| Crystal | System | Theory | Remark | Result |
|---|---|---|---|---|
| NH3-promoted aqueous-phase hydrolysis of the Ge-Si linkage in the Ge(SiH3)2(OH)-SiH3 cluster representing SiGe | 3 further explicit waters, etchant at 1 mol/L, associative path | ωB97M-V/C-PCM//B3LYP-D4 | this method missed its lab check; the change with temperature is unreliable; ωB97M-V's barriers for Ge and SiGe are far above those from measured etch rates | log10 of the pseudo-first-order Eyring rate constant per bond in s⁻¹ at 80 °C and 1 mol/L etchant -8.0 |
| the aqueous oxidation of the Ge-Ge bond of Ge(OH)2F-GeH3 (a cluster model of germanium) by peracetic acid | 3 further explicit waters, etchant at 1 mol/L, multistep oxidation | PBE0-D3(BJ)/SMD//B3LYP-D4 | this method missed its lab check; the change with temperature is unreliable; ωB97M-V's barriers for Ge and SiGe are far above those from measured etch rates | log10 of the pseudo-first-order Eyring rate constant per bond in s⁻¹ at 80 °C and 1 mol/L etchant -2.8 |
| aqueous oxidation of the Si-Sb bond of SiF3-SbH2 (a cluster model of antimony-doped silicon) by H2O2 | 3 further explicit waters, etchant at 1 mol/L, multistep oxidation | LC-ωPBE-D3(BJ)/SMD//B3LYP-D4 | this method missed its lab check; the change with temperature is unreliable | log10 of the pseudo-first-order Eyring rate constant per bond in s⁻¹ at 80 °C and 1 mol/L etchant 0.1 |
| wet-etch step in which H3PO4 in water breaks the Si-O bond of the SiO2 cluster model SiF3-OSi(OH)3 | 6 further explicit waters, etchant at 1 mol/L, associative path | LC-ωPBE-D3(BJ)/SMD//B3LYP-D4 | this method missed its lab check; the change with temperature is unreliable; a lower path may exist | log10 of the pseudo-first-order Eyring rate constant per bond in s⁻¹ at 80 °C and 1 mol/L etchant 5.1; log10 of the pseudo-first-order Eyring rate constant per bond in s⁻¹ at 160 °C and 1 mol/L etchant 4.3 |
| Si(OH)3-SiH(SiH3)2 + HO2⁻ reaction in water (Si–Si bond oxidation, silicon cluster model) | 3 further explicit waters, etchant at 1 mol/L, multistep oxidation | ωB97M-V/C-PCM//B3LYP-D4 | this method missed its lab check; the change with temperature is unreliable | log10 of the pseudo-first-order Eyring rate constant per bond in s⁻¹ at 80 °C and 1 mol/L etchant 7.6 |
| aqueous V-O scission with the HF/H3O⁺ pair as the etchant (VO(OH)2-OVO(OH)2 cluster for V2O5) | 3 further explicit waters, etchant at 1 mol/L, its parts already together, a path on which the metal first binds the new group | PBE0-D3(BJ)/SMD//B3LYP-D4 | this method missed its lab check; the change with temperature is unreliable; the metal has fewer neighbors than in many solids, so may react far more easily than its film; the metal may hold too few waters; ωB97M-V's barriers on metals are below measured ones; forms with a further bridge, which can be much lower, were left out | common logarithm of the transition-state theory (TST) rate per bond per second with 1 molar pre-associated etchant at 80 °C 3.2 |
| the aqueous cleavage of the Si-Si bond of Si(SiH3)2(OH)-SiH3 (a cluster model of silicon) by OH⁻ | 2 further explicit waters, etchant at 1 mol/L, associative path | ωB97M-V/C-PCM//B3LYP-D4 | this method missed its lab check; the change with temperature is unreliable | log10 of the pseudo-first-order Eyring rate constant per bond in s⁻¹ at 80 °C and 1 mol/L etchant 4.5 |
| aqueous Sn-O scission with the HF/H3O⁺ pair as the etchant (Sn(OH)F2-OSn(OH)3 cluster for SnO2) | 3 further explicit waters, etchant at 1 mol/L, its parts already together, a path on which the metal first binds the new group | r2SCAN-D4/SMD//B3LYP-D4 | this method missed its lab check; the change with temperature is unreliable; the metal has fewer neighbors than in many solids, so may react far more easily than its film; the metal may hold too few waters; ωB97M-V's barriers on metals are below measured ones; forms with a further bridge, which can be much lower, were left out | common logarithm of the transition-state theory (TST) rate per bond per second with 1 molar pre-associated etchant at 80 °C 2.6 |
| the aqueous cleavage of the Si-O bond of SiF3-OSn(OH)3 (a cluster model of a silicate of Sn) by HF2⁻ | 3 further explicit waters, etchant at 1 mol/L, associative path | ωB97M-V/C-PCM//B3LYP-D4 | this method missed its lab check; the change with temperature is unreliable; another path, with a much lower barrier, may be taken instead; the metal has fewer neighbors than in many solids, so may react far more easily than its film; the metal may hold too few waters; forms with a further bridge, which can be much lower, were left out | log10 of the pseudo-first-order Eyring rate constant per bond in s⁻¹ at 80 °C and 1 mol/L etchant 8.6 |
| the aqueous cleavage of the Ge-Se bond of GeH2(OH)-SeGeH3 (a cluster model of GeSe) by OH⁻ | 3 further explicit waters, etchant at 1 mol/L, direct path with no adduct | PBE0-D3(BJ)/SMD//B3LYP-D4 | this method missed its lab check; the change with temperature is unreliable | log10 of the pseudo-first-order Eyring rate constant per bond in s⁻¹ at 80 °C and 1 mol/L etchant 5.5 |
| the aqueous oxidation of the Si-Si bond of SiH2(OH)-SiH3 (a cluster model of silicon) by H2O2 with NH3 | 3 further explicit waters, etchant at 1 mol/L, its parts already together, multistep oxidation | r2SCAN-D4/SMD//B3LYP-D4 | this method missed its lab check; the change with temperature is unreliable | common logarithm of the transition-state theory (TST) rate per bond per second with 1 molar pre-associated etchant at 80 °C 7.2 |
| wet-etch step in which HCl in water breaks the Y-O bond of the Y2O3 cluster model YF2(H2O)-OY(OH)2(H2O) | 3 further explicit waters, etchant at 1 mol/L, its parts already together, a path on which the metal first binds the new group | PBE0-D3(BJ)/SMD//B3LYP-D4 | this method missed its lab check; the change with temperature is unreliable; the metal has fewer neighbors than in many solids, so may react far more easily than its film; the metal may hold too few waters; ωB97M-V's barriers on metals are below measured ones; forms with a further bridge, which can be much lower, were left out | common logarithm of the transition-state theory (TST) rate per bond per second with 1 molar pre-associated etchant at 80 °C 7.8 |
| aqueous-phase scission of the gallium–oxygen bond in Ga(OH)F(H2O)-OGa(OH)2(H2O) (a molecular model for Ga2O3) by H2O2 (whose oxygen–oxygen bond stays intact) | 3 further explicit waters, etchant at 1 mol/L, a path on which the metal first binds the new group | ωB97M-V/C-PCM//B3LYP-D4 | this method missed its lab check; the change with temperature is unreliable; the metal has fewer neighbors than in many solids, so may react far more easily than its film; the metal may hold too few waters; ωB97M-V's barriers on metals are below measured ones; forms with a further bridge, which can be much lower, were left out | log10 of the pseudo-first-order Eyring rate constant per bond in s⁻¹ at 80 °C and 1 mol/L etchant 6.3 |
| the aqueous cleavage of the Si-O bond of Si(OH)F2-OSiH3 (a cluster model of SiO2) by OH⁻ | 2 further explicit waters, etchant at 1 mol/L, associative path | DLPNO-CCSD(T)/CBS//B3LYP-D4 plus ωB97M-V/SMD solvation | this method missed its lab check; the change with temperature is unreliable | log10 of the pseudo-first-order Eyring rate constant per bond in s⁻¹ at 80 °C and 1 mol/L etchant 3.9 |
| cleavage of the Si–H bond in the SiH(GeH3)(OH)–H cluster model of SiGe by OH⁻ in aqueous solution | 3 further explicit waters, etchant at 1 mol/L, associative path | r2SCAN-D4/SMD//B3LYP-D4 | this method missed its lab check; the change with temperature is unreliable | log10 of the pseudo-first-order Eyring rate constant per bond in s⁻¹ at 80 °C and 1 mol/L etchant 4.5 |
| Si–H bond cleavage in the silicon cluster model Si(SiH3)3-H by OH⁻ in aqueous solution | 6 further explicit waters, etchant at 1 mol/L, associative path | PBE0-D3(BJ)/SMD//B3LYP-D4 | this method missed its lab check; the change with temperature is unreliable | log10 of the pseudo-first-order Eyring rate constant per bond in s⁻¹ at 80 °C and 1 mol/L etchant 0.0 |